Computed values

Crystal & Space group & Theory & E_form [eV/atom] \\
\hline
Ca2Mo3O8Y & R-3m & r²SCAN+U & -2.68 \\
AlNaTe2 & I-42d & r2SCAN meta-GGA & -0.84 \\
rubidium tetrafluoroaluminate & P4/mbm & r²SCAN0 & -3.75 \\
Ag2HgO2 & P4_32_12 & GGA-PBE & -0.19 \\